{"compound": "NaLi2Cu3Ir2O12", "space_group": "Pn-3, #201", "method": "r2SCAN+U", "largest atomic moment [μB]": 0.73, "magnetisation [T]": 0.00, "lead of parallel spins over the best other order [meV per magnetic atom]": -150}
{"compound": "VO2", "space_group": "Cmcm, #63", "method": "HSE06", "largest atomic moment [μB]": 1.51, "magnetisation [T]": 0.00, "lead of parallel spins over the best other order [meV per magnetic atom]": -9}
{"compound": "MnRu2Se5", "space_group": "Cmc2_1, #36", "method": "r2SCAN+rVV10", "largest atomic moment [μB]": 3.92, "magnetisation [T]": 0.00, "lead of parallel spins over the best other order [meV per magnetic atom]": -126}
{"compound": "VSe2", "space_group": "Pnnm", "method": "r2SCAN+D4", "largest atomic moment [μB]": 2.20, "magnetisation [T]": 0.00, "size of the spin polarisation at Fermi level [%]": 0.00, "lead of parallel spins over the best other order [meV per magnetic atom]": -40}
{"compound": "Mn3Zn3C", "space_group": "Pbcm", "method": "PBEsol", "largest atomic moment [μB]": 1.70, "magnetisation [T]": 0.00, "size of the spin polarisation at Fermi level [%]": 0.00, "lead of parallel spins over the best other order [meV per magnetic atom]": -60}
{"compound": "LiFeCr4S8", "space_group": "F-43m, #216", "method": "r2SCAN", "largest atomic moment [μB]": 3.53, "magnetisation [T]": 0.33, "lead of parallel spins over the best other order [meV per magnetic atom]": -106}
{"compound": "Ti6VFe5N2", "space_group": "R-3m, #166", "method": "r2SCAN", "largest atomic moment [μB]": 2.37, "magnetisation [T]": 0.42, "size of the spin polarisation at Fermi level [%]": 23}
{"compound": "KCrN2", "space_group": "R32, #155", "method": "r2SCAN", "remark": "the magnetic order is undecided", "largest atomic moment [μB]": 0.56, "magnetisation [T]": 0.00, "size of the spin polarisation at Fermi level [%]": 0.00, "lead of parallel spins over the best other order [meV per magnetic atom]": -6}
{"compound": "ScMn4Ga8", "space_group": "I4/mmm, #139", "method": "r2SCAN", "remark": "the magnetic order is undecided", "largest atomic moment [μB]": 2.74, "magnetisation [T]": 0.60, "size of the spin polarisation at Fermi level [%]": 37, "lead of parallel spins over the best other order [meV per magnetic atom]": 4}
{"compound": "LaMn3Au2", "space_group": "P6/mmm, #191", "method": "r2SCAN", "remark": "the magnetic order is undecided", "largest atomic moment [μB]": 4.08, "magnetisation [T]": 0.00, "size of the spin polarisation at Fermi level [%]": 0.00, "lead of parallel spins over the best other order [meV per magnetic atom]": -110}
{"compound": "MnCoAsF", "space_group": "R-3m, #166", "method": "r2SCAN+rVV10", "remark": "the magnetic order is undecided", "largest atomic moment [μB]": 4.41, "magnetisation [T]": 0.92, "size of the spin polarisation at Fermi level [%]": 99, "lead of parallel spins over the best other order [meV per magnetic atom]": 1}
{"compound": "FeReF7", "space_group": "Pmmm, #47", "method": "r2SCAN+U+rVV10", "largest atomic moment [μB]": 3.36, "magnetisation [T]": 0.00, "lead of parallel spins over the best other order [meV per magnetic atom]": -13}
{"compound": "LaNiO3", "space_group": "R-3c, #167", "method": "r2SCAN", "largest atomic moment [μB]": 0.98, "magnetisation [T]": 0.21, "size of the spin polarisation at Fermi level [%]": 100, "lead of parallel spins over the best other order [meV per magnetic atom]": 12}
{"compound": "YNi4PSe4", "space_group": "R-3m, #166", "method": "r2SCAN+rVV10", "remark": "the magnetic order is undecided", "largest atomic moment [μB]": 0.05, "magnetisation [T]": 0.01, "size of the spin polarisation at Fermi level [%]": 13, "lead of parallel spins over the best other order [meV per magnetic atom]": 0.0}
{"compound": "ScTi4Co3Pd12", "space_group": "R3m, #160", "method": "r2SCAN", "remark": "the magnetic order is undecided", "largest atomic moment [μB]": 1.63, "magnetisation [T]": 0.13, "size of the spin polarisation at Fermi level [%]": 50, "lead of parallel spins over the best other order [meV per magnetic atom]": 1}
{"compound": "V2AsSe2", "space_group": "C2/m, #12", "method": "r2SCAN+rVV10", "largest atomic moment [μB]": 1.83, "magnetisation [T]": 0.00, "size of the spin polarisation at Fermi level [%]": 0.00, "lead of parallel spins over the best other order [meV per magnetic atom]": -16.4}
{"compound": "Sr2B", "space_group": "I4/mmm, #139", "method": "r2SCAN", "remark": "the magnetic order is undecided", "largest atomic moment [μB]": 0.05, "magnetisation [T]": 0.01, "size of the spin polarisation at Fermi level [%]": 22}
{"compound": "MgVO2", "space_group": "R-3m, #166", "method": "r2SCANh", "largest atomic moment [μB]": 2.16, "magnetisation [T]": 0.00, "lead of parallel spins over the best other order [meV per magnetic atom]": -284}
{"compound": "Ti4Ta7Mn", "space_group": "P4_2/mmc, #131", "method": "r2SCAN", "largest atomic moment [μB]": 3.65, "magnetisation [T]": 0.06, "size of the spin polarisation at Fermi level [%]": 5, "lead of parallel spins over the best other order [meV per magnetic atom]": 13}
{"compound": "Cu2Ni2O5", "space_group": "C2/m, #12", "method": "r2SCAN+U", "largest atomic moment [μB]": 1.48, "magnetisation [T]": 0.00, "size of the spin polarisation at Fermi level [%]": 0.00}
{"compound": "BaMo2O6", "space_group": "P-1", "method": "r2SCAN", "largest atomic moment [μB]": 0.23, "magnetisation [T]": 0.00, "size of the spin polarisation at Fermi level [%]": 0.00, "lead of parallel spins over the best other order [meV per magnetic atom]": -7}
{"compound": "FeIr2", "space_group": "P-3m1, #164", "method": "r2SCAN", "remark": "the magnetic order is undecided", "largest atomic moment [μB]": 3.06, "magnetisation [T]": 0.00, "size of the spin polarisation at Fermi level [%]": 0.00, "lead of parallel spins over the best other order [meV per magnetic atom]": -1}
{"compound": "NaCr2Tc4O5F13", "space_group": "C2, #5", "method": "r2SCAN+U", "largest atomic moment [μB]": 2.38, "magnetisation [T]": 0.00}
{"compound": "C14 Laves phase NbFe2", "method": "r2SCAN", "largest atomic moment [μB]": 2.61, "magnetisation [T]": 1.26, "size of the spin polarisation at Fermi level [%]": 44, "lead of parallel spins over the best other order [meV per magnetic atom]": 25}
{"compound": "NiTiSiO5", "space_group": "Cc, #9", "method": "r2SCAN+U", "remark": "the magnetic order is undecided", "largest atomic moment [μB]": 1.71, "magnetisation [T]": 0.00, "lead of parallel spins over the best other order [meV per magnetic atom]": 0.0}
{"compound": "LaTiAs2", "space_group": "P3, #143", "method": "r2SCAN+rVV10", "largest atomic moment [μB]": 0.57, "magnetisation [T]": 0.00, "size of the spin polarisation at Fermi level [%]": 0.00, "lead of parallel spins over the best other order [meV per magnetic atom]": -4}
{"compound": "Fe5Si3", "space_group": "I4/mcm, #140", "expt.": "Fe5Si3 (D8_8 (Mn5Si3 type), P63/mcm): ordered moment 1.05 μB (for Fe, 0 K, 4d site); Fe5Si3 (P63/mcm): saturation magnetisation 0.75 T", "method": "r2SCAN", "largest atomic moment [μB]": 2.26, "magnetisation [T]": 0.00, "size of the spin polarisation at Fermi level [%]": 0.00, "lead of parallel spins over the best other order [meV per magnetic atom]": -14}
{"compound": "MgCoSb2", "space_group": "Pnma, #62", "method": "r2SCAN+rVV10", "largest atomic moment [μB]": 0.55, "magnetisation [T]": 0.06, "size of the spin polarisation at Fermi level [%]": 25, "lead of parallel spins over the best other order [meV per magnetic atom]": 9}
{"compound": "NiHf(BO3)2", "space_group": "R-3", "method": "r2SCAN+U", "largest atomic moment [μB]": 1.74, "magnetisation [T]": 0.00, "lead of parallel spins over the best other order [meV per magnetic atom]": -1}
{"compound": "CaFeIn", "space_group": "P-62m, #189", "method": "r2SCAN", "largest atomic moment [μB]": 2.94, "magnetisation [T]": 0.00, "size of the spin polarisation at Fermi level [%]": 0.00, "lead of parallel spins over the best other order [meV per magnetic atom]": -14}
{"compound": "SrTi4V3O12", "space_group": "C2/m", "method": "r2SCAN+U", "largest atomic moment [μB]": 2.06, "magnetisation [T]": 0.00, "lead of parallel spins over the best other order [meV per magnetic atom]": -257}
{"compound": "MnFeSc2O6", "space_group": "P321", "method": "r2SCAN+U", "remark": "the magnetic order is undecided", "largest atomic moment [μB]": 3.88, "magnetisation [T]": 0.32, "lead of parallel spins over the best other order [meV per magnetic atom]": -117.9}